Formula & Symmetry & Case & Theory & E$_{vac}$ − E$_{VBM}$ [eV] \\
\hline
S$_6$Sn$_2$Te & No. 162 & nanosheet, 2 ML & r2SCAN+D3(BJ) & 6.21 \\